| Crystal | Space group | Method | Density of states within about 0.4 eV of the Fermi level [states/eV per atom] |
|---|---|---|---|
| UCo2Ni2In | Imm2, no. 44 | v2-sregTM | 1.131 |